## ruthenium monosilicide (RuSi) in Pm-3m, no. 221, stretched along [100] with all other stress components relaxed to a constant 8 GPa hydrostatic pressure, stress and strain in excess of their hydrostatic values
PBEsol results
remark: past the first instability in r2SCAN
Cauchy stress at 10% tensile strain: 29.9 GPa
Cauchy stress at 12.5% tensile strain: 29.0 GPa

## carborundum (SiC) in P63mc, no. 186, 6H, uniaxial tensile stress along [10-10]
PBEsol results
Cauchy stress at 1% tensile strain: 4.57 GPa
Cauchy stress at 2.5% tensile strain: 11.3 GPa
Cauchy stress at 5% tensile strain: 21.6 GPa
Cauchy stress at 7.5% tensile strain: 31.0 GPa
Cauchy stress at 10% tensile strain: 39.0 GPa
Cauchy stress at 12.5% tensile strain: 45.6 GPa

## molybdenum hemicarbide (Mo2C) in Pbcn, no. 60, ζ-Fe2N-type structure (a < c < b), uniaxial tension along [010], other stresses relaxed
RPBE results
Cauchy stress at 1% tensile strain: 3.56 GPa
Cauchy stress at 2.5% tensile strain: 8.58 GPa
Cauchy stress at 5% tensile strain: 15.9 GPa
Cauchy stress at 7.5% tensile strain: 22.0 GPa
Cauchy stress at 10% tensile strain: 26.8 GPa

## molybdenum (Mo) in Im-3m, no. 229, ordered alloy with chromium at a site fraction x = 1/16 on the molybdenum sublattice, neutral Mo15Cr supercell, space group Pm-3m, uniaxial tension along [100], transverse stresses relaxed
RPBE results
Cauchy stress at 1% tensile strain: 3.69 GPa
Cauchy stress at 2.5% tensile strain: 8.74 GPa
Cauchy stress at 5% tensile strain: 15.9 GPa
Cauchy stress at 7.5% tensile strain: 21.5 GPa
Cauchy stress at 10% tensile strain: 25.4 GPa
Cauchy stress at 11.2% tensile strain: 26.2 GPa

## zinc monoxide (ZnO) in P63mc, no. 186, wurtzite, uniaxial tension along [10-11], all other stress components relaxed
PBEsol results
Cauchy stress at 1% tensile strain: 1.03 GPa
Cauchy stress at 2.5% tensile strain: 2.72 GPa
Cauchy stress at 5% tensile strain: 5.66 GPa
Cauchy stress at 7.5% tensile strain: 8.78 GPa
Cauchy stress at 10% tensile strain: 12.0 GPa
Cauchy stress at 12.5% tensile strain: 15.2 GPa

## FeAl in Pm-3m, in tension along [111], other stresses relaxed
r2SCAN results
remark: a lower, probably false magnetic state was set aside; run without spin, though a magnetic state lies lower at the highest stress
Cauchy stress at 1% tensile strain: 3.70 GPa
Cauchy stress at 2.5% tensile strain: 8.65 GPa
Cauchy stress at 5% tensile strain: 15.5 GPa
Cauchy stress at 7.5% tensile strain: 20.8 GPa
Cauchy stress at 10% tensile strain: 24.8 GPa
Cauchy stress at 12.5% tensile strain: 27.6 GPa

## silicon(IV) oxide (SiO2) in P41212, no. 92, low cristobalite, [100] uniaxial tensile loading, transverse and shear stresses relaxed
r2SCAN results
Cauchy stress at 32.5% tensile strain: 44.2 GPa
Cauchy stress at 35% tensile strain: 47.7 GPa
Cauchy stress at 36.7% tensile strain: 49.8 GPa
Cauchy stress at 37.1% tensile strain: 50.1 GPa
Cauchy stress at 37.5% tensile strain: 49.9 GPa
Cauchy stress at 38.1% tensile strain: 48.7 GPa

## nickel disilicide (NiSi2) in Fm-3m, no. 225, fluorite lattice, pulled along [110], free to deform laterally and in shear
RPBE results
Cauchy stress at 15% tensile strain: 15.2 GPa

## Ru2Al3 in I4/mmm, Os2Al3-type structure, in tension along [110], other stresses relaxed
r2SCAN results
remark: past the first instability in r2SCAN
Cauchy stress at 25% tensile strain: 34.4 GPa
Cauchy stress at 27.5% tensile strain: 34.2 GPa
Cauchy stress at 30% tensile strain: 33.6 GPa

## HfC in Fm-3m, in tension along [111], other stresses relaxed
PBEsol results
Cauchy stress at 1% tensile strain: 4.22 GPa
Cauchy stress at 2.5% tensile strain: 10.6 GPa
Cauchy stress at 5% tensile strain: 21.0 GPa
Cauchy stress at 7.5% tensile strain: 31.0 GPa
Cauchy stress at 10% tensile strain: 40.3 GPa
Cauchy stress at 12.5% tensile strain: 48.9 GPa

## barium metastannate (BaSnO3) in Pm-3m, no. 221, cubic perovskite structure, stretched along [100] with the remaining stresses relaxed to zero
PBEsol results
remark: past the first instability in r2SCAN
Cauchy stress at 7.5% tensile strain: 13.0 GPa
Cauchy stress at 10% tensile strain: 15.4 GPa
Cauchy stress at 12.5% tensile strain: 17.2 GPa
Cauchy stress at 15% tensile strain: 18.4 GPa
Cauchy stress at 17.5% tensile strain: 19.1 GPa
Cauchy stress at 20% tensile strain: 19.6 GPa

## tungsten monocarbide (WC) in P-6m2, no. 187, WC prototype, tensile loading in the [0001] direction at fixed hydrostatic pressure P = 8 GPa, other stresses relaxed, stress and strain referenced to equilibrium at P
PBEsol results
Cauchy stress at 1% tensile strain: 9.35 GPa
Cauchy stress at 2.5% tensile strain: 22.5 GPa
Cauchy stress at 5% tensile strain: 42.2 GPa
Cauchy stress at 7.5% tensile strain: 59.1 GPa
Cauchy stress at 10% tensile strain: 73.5 GPa
Cauchy stress at 12.5% tensile strain: 86.1 GPa

## zinc telluride (ZnTe) in F-43m, no. 216, [110] tensile deformation with full transverse and shear relaxation
PBEsol results
Cauchy stress at 15% tensile strain: 6.56 GPa
Cauchy stress at 17.5% tensile strain: 7.04 GPa
Cauchy stress at 20% tensile strain: 7.37 GPa
Cauchy stress at 22.5% tensile strain: 7.58 GPa
Cauchy stress at 25% tensile strain: 7.61 GPa
Cauchy stress at 27.5% tensile strain: 7.59 GPa

## molybdenum monophosphide (MoP) in P-6m2, no. 187, WC prototype, [0001] tensile loading, all other stresses zero
RPBE results
remark: past the first instability in r2SCAN
Cauchy stress at 17.5% tensile strain: 32.9 GPa
Cauchy stress at 20% tensile strain: 35.1 GPa
Cauchy stress at 22.5% tensile strain: 37.1 GPa
Cauchy stress at 25% tensile strain: 39.6 GPa
Cauchy stress at 27.5% tensile strain: 41.6 GPa
Cauchy stress at 30% tensile strain: 43.7 GPa

## BN in P63mc, wurtzite structure, in tension along [10-10], other stresses relaxed
r2SCAN results
Cauchy stress at 11.2% tensile strain: 66.2 GPa
Cauchy stress at 11.9% tensile strain: 65.9 GPa
Cauchy stress at 12.5% tensile strain: 62.0 GPa

## beryllium (Be) in P63/mmc, no. 194, [10-10] tensile deformation with full transverse and shear relaxation
PBEsol results
Cauchy stress at 15% tensile strain: 30.3 GPa
Cauchy stress at 17.5% tensile strain: 31.4 GPa
Cauchy stress at 20% tensile strain: 31.7 GPa
Cauchy stress at 22.5% tensile strain: 31.6 GPa
Cauchy stress at 25% tensile strain: 31.0 GPa

## chromium disilicide (CrSi2) in P6222, no. 180, C40 phase, under uniaxial tensile stress along [10-10]
RPBE results
Cauchy stress at 1% tensile strain: 3.42 GPa
Cauchy stress at 2.5% tensile strain: 7.93 GPa
Cauchy stress at 5% tensile strain: 13.9 GPa
Cauchy stress at 7.5% tensile strain: 18.2 GPa
Cauchy stress at 10% tensile strain: 21.0 GPa
Cauchy stress at 12.5% tensile strain: 22.6 GPa

## gallium mononitride (GaN) in F-43m, no. 216, [100] tensile deformation with full transverse and shear relaxation
PBEsol results
remark: past the first instability in r2SCAN
Cauchy stress at 35% tensile strain: 68.2 GPa
Cauchy stress at 37.5% tensile strain: 69.7 GPa
Cauchy stress at 40% tensile strain: 70.2 GPa
Cauchy stress at 42.5% tensile strain: 69.6 GPa
Cauchy stress at 45% tensile strain: 68.5 GPa

## W in Im-3m, ordered alloy with Sb on 1 of 16 W sites, neutral W15Sb cell of symmetry Pm-3m, in tension along [100], other stresses relaxed
RPBE results
Cauchy stress at 15% tensile strain: 20.8 GPa
Cauchy stress at 16.2% tensile strain: 20.6 GPa
Cauchy stress at 17.5% tensile strain: 19.6 GPa

## Sn in I41/amd, white-tin-type structure, in tension along [100], other stresses relaxed
RPBE results
remark: so low a stress is rough, and there may be a later peak; the structure may change to another form before the highest stress; past the peak, where the crystal may have given way
Cauchy stress at 1.94% tensile strain: 0.06 GPa

## GaSb in F-43m, in uniaxial strain normal to (110), lateral lattice held
r2SCAN results
Cauchy stress at 1.2% tensile strain: 1.21 GPa
Cauchy stress at 3% tensile strain: 2.85 GPa
Cauchy stress at 6% tensile strain: 5.20 GPa
Cauchy stress at 9% tensile strain: 7.07 GPa
Cauchy stress at 12% tensile strain: 8.51 GPa
Cauchy stress at 15% tensile strain: 9.56 GPa

## nickel monogermanide (NiGe) in Pnma, no. 62, MnP-type, b < a < c, uniaxial tension along [100], all other stress components relaxed
PBEsol results
Cauchy stress at 27.5% tensile strain: 12.2 GPa

## titanium(III) nitride (TiN) in Fm-3m, no. 225, ordered alloy with fluorine at a site fraction x = 1/8 on the nitrogen sublattice, neutral Ti8N7F cell of symmetry Fm-3m, in tension along [100], other stresses relaxed
r2SCAN results
Cauchy stress at 15% tensile strain: 26.1 GPa
Cauchy stress at 17.5% tensile strain: 25.7 GPa

## beryllium monoxide (BeO) in P63mc, no. 186, wurtzite, uniaxial tension along [0001], all other stress components relaxed
PBEsol results
Cauchy stress at 1% tensile strain: 4.45 GPa
Cauchy stress at 2.5% tensile strain: 10.8 GPa
Cauchy stress at 5% tensile strain: 20.5 GPa
Cauchy stress at 7.5% tensile strain: 28.3 GPa
Cauchy stress at 8.8% tensile strain: 31.1 GPa
Cauchy stress at 10% tensile strain: 33.3 GPa